Simulation summary

| Compound | Space group | System | Theory | Remark | Elastic dipole P at charge 0, with P_ij = P δ_ij (positive for expansion of the host) [eV] |
|---|---|---|---|---|---|
| zinc-blende gallium phosphide | F-43m | gallium-site tantalum (Ta_Ga), global-minimum configuration found for each charge state | DD-r2SCAN | not checked against measurements | 4.2 |